When Nb3CaO6 (space group Immm) is calculated with HSE, the calculated band gap Eg is 0.47 eV.

When SnZrSe4 (015) (space group Imm2) is calculated with r²SCAN+rVV10, the surface energy per unit area is 0.27 J/m^2.

We ran r²SCAN+rVV10 on Nb4O5 (space group P42/nmc) and found that its max. atomic moment is 0.17 Bohr magnetons, its magnetic polarization J is 0.00 T and its energy gain of the FM state over the most stable alternative spin configuration is -13 meV per magnetic atom.

When AgPS (space group I-4) is calculated with r²SCAN+rVV10, the volume is 22.9 A^3/atom.

We ran r²SCAN+rVV10 on RhFeNb6 (space group Pm-3) and found that its shear modulus G is 85 GPa and its Young's modulus is 223 GPa.

We ran GGA-PBEsol on InPt2Dy (10-10) (space group P63/mmc) and found that its surface energy per unit area is 1.46 J/m^2.

When Ga2ZnGeN4 (space group I-42m) is calculated with r²SCAN+rVV10, the crystallographic density Dx is 6.14 g/cm3, the energy relative to competing phases is 5 meV per atom and the energy of cohesion is 4.42 eV/atom.

When Hf3Cu3N (space group Fd-3m) is calculated with r²SCAN, the volume is 14.4 A^3/atom.

When ZnTi2N (150) (space group Cmcm) is calculated with r²SCAN, the work function φ is 3.72 eV.

We ran GGA-PBEsol on Ga4Nb11 (space group P2/m) and found that its magnetization M is 0.00 Bohr magnetons per atom.

When SnHgTl2Se4 (110) (space group I-42m) is calculated with r²SCAN+rVV10, the IP is 4.59 eV.

When Zn2SiO4 phase IV is calculated with DD-RSH-CAM with spin-orbit coupling, the calculated band gap Eg is 6.69 eV. Measurements on Zn2SiO4 (willemite, R-3) find a band gap of 5.4 eV.